crystal & system & method & remark & IP [eV] \\
\hline
HfZr3S8 & nanosheet & DFT-PBE & - & 6.45 \\
HfZrS2Se2 & nanosheet & WC & - & 5.74 \\
WMoS2Se2 & sheet & DFT-HSE06 & - & 5.89 \\
Cr2F3Cl3 & nanosheet, +1.6% uniaxial strain in its plane, at right angles to a shortest lattice vector & DFT-PBEsol & doubtful & 6.21 \\
CrI3 & nanosheet, +3% biaxial strain in its plane & WC & - & 5.79 \\
PbPS3 & sheet, +1% biaxial strain in its plane & DFT-HSE06 & - & 6.69 \\
As2Te3 & sheet & DFT-PBE & - & 4.63 \\
WMoS4 & nanosheet & DFT (LDA) & - & 6.04 \\
Sc2Sb2S3Te3 & nanosheet & HSEsol & doubtful & 5.38 \\
WSe2 & nanosheet & DFT-r2SCAN & - & 5.34 \\
HfZrSnS6 & nanosheet & DFT-PBE & - & 6.63 \\
Ge2SeTe & nanosheet, +2% uniaxial strain in its plane, at right angles to a shortest lattice vector & rev-vdW-DF2 & - & 4.48 \\
BiSbS3 & nanosheet, +3% biaxial strain in its plane & SCAN & doubtful & 6.43 \\
In2SeS & nanosheet & DFT-PBE & doubtful & 6.04 \\
In5GaTe6 & nanosheet & DFT (LDA) & - & 5.61 \\
Sn3Se5S & nanosheet & DFT (LDA) & - & 6.38 \\